With r2SCAN meta-GGA, we obtain for the (211) surface plane of YCoAl₄ (Pmma, no. 51) (no spin) a γ_surf of 1.47 J/m². Calculations on MgCoPdO3 (Cm) with r2SCAN+U (remark: the magnetic order is undecided) yield a net spin moment of 0.50 μ_B/atom. Calculations on ThHf2Fe9 (P63/mmc) with r2SCAN meta-GGA yield a μ_0M (r2SCAN) of 1.22 T, a μ0H_a (r2SCAN, self-consistent) of 7.0 T, an upper bound on (BH)_max from self-consistent r2SCAN of 297 kJ/m³ and a self-consistent r2SCAN magnetic hardness parameter of 1.69. Calculations on Cu₂GeSb₂S₆ (Cm, no. 8) with r2SCAN+rVV10 yield a density of 4.04 g/cc, an energy above the lowest-energy combination of other phases of 67 meV/atom and an atomisation energy per atom of 3.60 eV/atom. With r2SCAN meta-GGA, we obtain for Co₈Sn (R3̄, no. 148) a cell volume per atom of 12.0 A^3/atom. Calculations on CaSb (P6̄2m, no. 189) (no spin) with r2SCAN meta-GGA yield a heat of formation of -1.10 eV/atom. Calculations on K3NaRu2O8 (C2/c) with r2SCAN meta-GGA yield a first-step weight loss due to O₂ release of 1.1 %. With r2SCAN meta-GGA, we obtain for Ca₂NiAg (P2/m, no. 10) a heat of formation of -0.17 eV/atom. Calculations on BaNi₂Pd₃ (P6/mmm, no. 191) (double counting: fixed, kelvin: 600) with PBEsol+DMFT at 600 K with a fixed double counting yield a magnetic-ion character at the poorer band edge in DMFT, set to 0 if gapless or if a wide band determines the gap of 0.00 %. With r2SCAN meta-GGA, we obtain for Ta3Ge (Pnma) (no spin) a cell volume per atom of 17.2 A^3/atom. With r2SCAN meta-GGA, we obtain for RuNb₂O₆ (P2₁2₁2₁, no. 19) a cell volume per atom of 11.1 A^3/atom. Calculations on the (011̄5) surface plane of BiNbReO₆ (R3, no. 146) with r2SCAN meta-GGA yield a γ_surf of 0.80 J/m². Calculations on Mo₆Co₅Si₇ (Cmcm, no. 63) with r2SCAN meta-GGA yield a density of 8.13 g/cc, an energy above the lowest-energy combination of other phases of 29 meV/atom, an atomisation energy per atom of 5.41 eV/atom and an electronic DOS g(E_F) of 0.45 per eV per atom. With DFT (PBEsol), we obtain for ZrCoRh₂ (P4/mmm, no. 123) a B_0 of 212 GPa. With r2SCAN+rVV10, we obtain for FeSnSe3 (Cccm) a density of 5.49 g/cc, an energy above the lowest-energy combination of other phases of 87 meV/atom, an atomisation energy per atom of 3.64 eV/atom and an electronic DOS g(E_F) of 0.23 per eV per atom. Calculations on the (010) surface of Ag2TaSbO6 (Imma) with r2SCAN meta-GGA yield a γ_surf of 1.13 J/m². Calculations on MnCo (Imma, no. 74) with LDA, by the generalised Bloch theorem yield a spin-spiral stabilisation energy relative to the most stable collinear order (generalised Bloch theorem) of 8.6 meV per magnetic atom and a spin-spiral period from the generalized Bloch theorem of 15 Å. With r2SCAN meta-GGA, we obtain for MgVSiO₄ (P4₁22, no. 91) a heat of formation of -2.82 eV/atom. Calculations on RbAgSnBi2 (P-3m1) with r2SCAN+rVV10 yield a net spin moment of 0.00 μ_B/atom. Calculations on Zn₄O₂NF (Pc, no. 7) with r2SCAN meta-GGA yield a cell volume per atom of 12.4 A^3/atom. Calculations on Ti₂WCo₉ (P3̄m1, no. 164) with r2SCAN meta-GGA yield a maximum local magnetic moment of 1.12 μB, a saturation magnetization of 0.55 T and a magnitude of the spin polarisation of the Fermi-level density of states of 93 %. With r2SCAN meta-GGA, we obtain for Li3O (P-3m1) a density of 1.51 g/cc, an energy above the lowest-energy combination of other phases of 107 meV/atom, an atomisation energy per atom of 3.27 eV/atom and an electronic DOS g(E_F) of 0.05 per eV per atom. Calculations on Sr₃LaMo₃O₁₂ (P1̄, no. 2) with r2SCAN+U yield a density of 5.92 g/cc and an energy above the lowest-energy combination of other phases of 29 meV/atom. With r2SCAN+U+rVV10, we obtain for MnNbP₂O₆ (P6̄c2, no. 188) a heat of formation of -2.09 eV/atom.